DFT results

β-Ga₂O₃ (C2/m) with 4.17% W occupancy of the Ga sublattice (N_W = 1.6×10²¹ cm⁻³), periodic neutral impurity centers of C1h symmetry, 6 O in the first coordination shell, pristine r2SCAN lattice vectors, non-SOC calculation
functional: HSE06 on r2SCAN geometries
remark: not checked against measurements
dopant scattering potential for electrons (rms matrix element times cell volume, between states 0.67 Å⁻¹ apart and 1.21 eV from the band edge): 52 eV Å³

In-substituted wurtzite Zn₀.₆₇Mg₀.₃₃O (cation-site fraction 8.33%) with compensating cation vacancies (cation-site fraction 4.17%), fully relaxed, single Zn₂₆Mg₁₆In₄O₄₈ SQS
functional: PBEsol
remark: not checked against measurements
static permittivity perpendicular to c (at fixed strain): 8.13
static permittivity along c (at fixed strain): 12.04

the aqueous conversion of [LaCl(OH)(H2O)7]⁺ (capped square antiprismatic, singlet) to [LaCl(OH)(H2O)5]⁺ (pentagonal bipyramidal, singlet), balanced by liquid water
functional: r2SCAN-D4/SMD//B3LYP-D4 with no outer waters
remark: not checked against measurements
standard Gibbs energy change at 25 °C: -4.5 kJ/mol

O-deficient, Sc-doped monoclinic ZrO₂ (P21/c), 12.5% of cation sites holding Sc and 3.12% of O sites empty for charge neutrality, fully relaxed, single Zr₂₈Sc₄O₆₂ SQS
functional: r2SCAN+rVV10
mean Bader charge of Sc: 2.11 e
mean Bader charge of Zr: 2.68 e
mean Bader charge of O: -1.34 e